vdW-DF2 gives Mo(CO)6 adsorbed on bare Mo(110) (coverage 0.89 per nm², intact) (remark: partly dissociated, with a bond stretched by over 18%) a shortest adsorbate Mo–surface Mo bond length of 2.80 Å.
HSE06 ΔSCF gives an Al atom (bonded to 4 O at 1.86 to 2.05 Å; 1.7 Å from the defect's centre; 4.1 Å into the amorphous Al2O3 from the interface at the Ga face (0001) of GaN) at an O vacancy (charge 0; 3.6 Å into the amorphous Al2O3 from the interface at the Ga face (0001) of GaN) in a stack of Al2O3/GaN(0001) stack (remark: atoms' shifts narrowly missed their lab check; one small model of the interface; the glass has partly ordered; the frozen core made Al's shifts 12% off in test molecules) an Al 2p binding energy shift relative to the average inside the defect-free amorphous Al2O3 of -0.95 eV.
PBEsol on r2SCAN+rVV10 geometries predicts that a free-standing (100) film of 8 cation layers cut from rock salt (Fm-3m) MgO (2×2 cell, with 5 H2O taken up on each face per 35 Å² cell) (remark: not checked against measurements; some molecules are loosely bound and turn easily; sensitive to the arrangement of H) has an absolute vacuum-level difference between the two surfaces of 0.00 eV.
DD-PBE0 on r2SCAN+rVV10 geometries gives TiO2 rutile with mixed substitutional and interstitial Be doping (1 Ti-site Be and 1 Be_i per 16 f.u.) (lowest arrangement found, stress-free, space group C2/m) (remark: not checked against measurements; the rutile cell is partly reconstructed; the rutile cell can't hold a distortion that may lower it) a theoretical band gap E_g of 3.2 eV.
r2SCAN-D4//ωB97X-D3(BJ) gives the gas-phase dissociative ionization e⁻ + Al(vinyl)Cl → Al(vinyl)⁺ + Cl + 2 e⁻ (remark: not checked against measurements) a thermodynamic energy threshold E_thr at 0 K of 11.50 eV.
PBEsol Born charges gives the cell's unreacted Si-H bonds (14, held in place) around the step GeH3* → GeH* + H2(g) (at the two atoms of one dimer (Ge-GeH3 and Ge-H)) on Si(001)-(2×1):H surface (termination intact outside the sites involved) (2.4 nm² cell) (remark: not checked against measurements; rough, from few k-points) a total stretching-mode intensity I_IR before the reaction step (surface-normal field) of 164 km/mol.
DFT (r2SCAN) predicts that an O atom (neighbours Ga at 1.83 Å (which has 5 O), Zn at 1.88 Å (4 O), In at 2.12 Å (6 O); 2.44 Å from the defect) at interstitial H (charge 0; as H on metal; nearest metals Zn at 1.7 Å, Zn at 2.0 Å, In at 3.1 Å, Ga at 3.1 Å and Zn at 3.3 Å) in a-In–Ga–Zn–O with cation ratio In:Ga:Zn = 2:1:2 (remark: a learned potential made the glass; the structure isn't a minimum in HSE06; this form is never the stable one in HSE06) has a ¹⁷O isotropic hfcc of -44.0 MHz, a principal value of A(¹⁷O) with the smallest magnitude of -16.0 MHz, a ¹⁷O hyperfine tensor eigenvalue of second-largest magnitude of -16.0 MHz and a ¹⁷O HFC tensor principal value of greatest magnitude of -100 MHz.
ωB97X-D3(BJ) predicts that gaseous Ir(hfac)(CO) (name: carbonyl(hexafluoroacetylacetonato)iridium) has a center-to-ligand d_min(Ir–O) of 1.949 Å, a maximum centre-to-ligand Ir–O distance of 2.021 Å, a distance from central Ir to ligand C of 1.843 Å, a θ_min(C–Ir–O) of 91 °, a ∠(C–Ir–O)_max of 176 ° and an O–Ir–O interatomic angle of 94 °.
PBE0-D3(BJ) predicts that gaseous WH2Cp2 has a μ of 1.36 D, a HOMO energy level of -4.78 eV, a theoretical E_LUMO − E_HOMO of 4.49 eV, a zero-point energy of 487.9 kJ/mol and a S° at 298 K of 390 J/(mol K).
DFT (LDA) gives wurtzite GaN doped with 41.7% Sc on the cation sites ((0001) film at +2% biaxial strain, one quasi-random Ga28Sc20N48 cell) (remark: not checked against measurements) a longitudinal sound velocity v_33^D of 6.51 km/s.
ωB97X-D3(BJ) predicts that gaseous BiH3⁺ (doublet, rearranged, cation of: bismuth trihydride) has a shortest d(Bi–H) of 1.772 Å.
ωB97M-V/SMD//B3LYP-D4 with 12 explicit outer waters plus a DLPNO-CCSD(T) correction found without them gives the acid dissociation [Bi(OH)(H2O)5]²⁺ ⇌ [Bi(OH)2(H2O)4]⁺ + H⁺ in water (remark: the same calculation in ωB97M-V/SMD missed its lab check; the method's mean absolute error on like measurements is 1.9 log units) a pK_a at 25 °C of 1.9.